Calculated properties

When a Si vacancy complexed with Cl at the C position in 4H-silicon carbide is calculated with HSE06 hybrid DFT (remark: v_Si(-4) may not be converged; v_Si can rearrange into a lower defect), the association energy for n-type limit, E_F = E_c (energy released on pairing) is 5.36 eV.